DFT results

vdW-DF3-opt2 predicts that Ca4LaY3Zn4 (Cm) has a density of states N(E) averaged over approximately EF ± 0.4 eV of 0.987 states/eV per atom.
DFT-HSE06 gives tetragonal RbLiCdTe₂ (I-4m2, no. 119) (constrained to the RbLiMgTe₂ lattice) a calculated lowest direct band-gap energy E_dir of 2.240 eV.